DFT results

At the r2SCAN+rVV10 level, a 2-atom Zn cluster on Ir(111) (lowest flat-lying form) shows a closest Zn···Zn contact within the cluster of 2.71 Å, a shortest adsorbate–Ir(surface) distance of 2.52 Å, a total Bader charge of the cluster of 0.79 e, a cluster net spin magnetic moment from Hirshfeld analysis of 0.0 Bohr magnetons and an E_adh (vs. isolated cluster at its as-adsorbed geometry, positive if bound) of 4.13 eV.